crystal & symmetry & case & functional & result \\
\hline
monoclinic AlInSe2Te & Cm & [100] axis strained by +1.5%, remaining dimensions unchanged & PBE+D3(BJ) & average nearest-neighbor distance 2.624 Å; minimum distance from Te to its nearest neighbors 2.813 Å; longest Te–neighbour distance in the first coordination sphere 3.321 Å \\
hexagonal CaCdGeP2 & P63mc & [11-20] axis strained by +2%, remaining dimensions unchanged & PBEsol & average nearest-neighbor distance 2.578 Å; minimum distance from Cd to its nearest neighbors 2.518 Å; longest Cd–neighbour distance in the first coordination sphere 2.668 Å \\